Computed values

* LiPdGa intermetallic in P-3m1, no. 164: PBEsol phonon-limited resistivity at 300 K along the best direction 7.89 μΩ cm, ratio of the highest to the lowest resistivity by direction 1.11, phonon-limited resistivity at 77 K by Ziman's formula 1.46 μΩ cm, rise of the phonon-limited resistivity with temperature at 300 K 0.364 % per K, Drude lifetime of the electrons at 300 K 11.9 fs, plasma energy in PBEsol 6.99 eV
* AcNiGe2Si in I4mm: PBEsol phonon-limited resistivity at 300 K along the best direction 8.73 μΩ cm, ratio of the highest to the lowest resistivity by direction 3.51, phonon-limited resistivity at 77 K by Ziman's formula 1.60 μΩ cm, rise of the phonon-limited resistivity with temperature at 300 K 0.374 % per K, Drude lifetime of the electrons at 300 K 18.8 fs, plasma energy in PBEsol 4.77 eV
* Co4Ni3Cu intermetallic in I4/mmm, no. 139: PBEsol phonon-limited resistivity at 300 K along the best direction 2.30 μΩ cm, mean spin polarisation of a current that phonons alone scatter 89 %, size of the mean spin polarisation of a current that phonons alone scatter 89 %, largest spin polarisation along any direction of a current that phonons alone scatter 89 %
* Ca2YCu2Si2Se in R-3m, no. 166, spin-orbit: if heavy: r2SCAN phonon-limited resistivity at 300 K along the best direction 14.51 μΩ cm, ratio of the highest to the lowest resistivity by direction 672.78, phonon-limited resistivity at 77 K by Ziman's formula in r2SCAN, with any correction for spin-orbit coupling 2.71 μΩ cm, rise of the phonon-limited resistivity with temperature at 300 K in r2SCAN, with any correction for spin-orbit coupling 0.387 % per K, Drude lifetime of the electrons at 300 K in r2SCAN, with any correction for spin-orbit coupling 21.6 fs, plasma energy in r2SCAN, with any correction for spin-orbit coupling 3.22 eV
* HoRu3B2 (holmium ruthenium boride) in P6/mmm, no. 191: PBEsol phonon-limited resistivity at 300 K along the best direction 22.52 μΩ cm, ratio of the highest to the lowest resistivity by direction 2.10, phonon-limited resistivity at 77 K by Ziman's formula 6.12 μΩ cm, rise of the phonon-limited resistivity with temperature at 300 K 0.367 % per K, Drude lifetime of the electrons at 300 K 6.8 fs, plasma energy in PBEsol 4.56 eV
* Mn3Co3GeSiP in P-6, no. 174: PBEsol phonon-limited resistivity at 300 K along the best direction 32.11 μΩ cm, mean spin polarisation of a current that phonons alone scatter 75 %, size of the mean spin polarisation of a current that phonons alone scatter 75 %, largest spin polarisation along any direction of a current that phonons alone scatter 88 %
* Ti4Ag9C3 (titanium silver carbide) in R-3m, no. 166, spin-orbit: if heavy: r2SCAN phonon-limited resistivity at 300 K along the best direction 6.89 μΩ cm, ratio of the highest to the lowest resistivity by direction 4.07, phonon-limited resistivity at 77 K by Ziman's formula in r2SCAN, with any correction for spin-orbit coupling 1.37 μΩ cm, rise of the phonon-limited resistivity with temperature at 300 K in r2SCAN, with any correction for spin-orbit coupling 0.399 % per K, Drude lifetime of the electrons at 300 K in r2SCAN, with any correction for spin-orbit coupling 23.9 fs, plasma energy in r2SCAN, with any correction for spin-orbit coupling 4.72 eV
* YNiCu4 intermetallic in P-6m2, no. 187, spin-orbit: if heavy: r2SCAN phonon-limited resistivity at 300 K along the best direction 8.99 μΩ cm, ratio of the highest to the lowest resistivity by direction 1.98, phonon-limited resistivity at 77 K by Ziman's formula in r2SCAN, with any correction for spin-orbit coupling 2.16 μΩ cm, rise of the phonon-limited resistivity with temperature at 300 K in r2SCAN, with any correction for spin-orbit coupling 0.360 % per K, Drude lifetime of the electrons at 300 K in r2SCAN, with any correction for spin-orbit coupling 16.6 fs, plasma energy in r2SCAN, with any correction for spin-orbit coupling 4.68 eV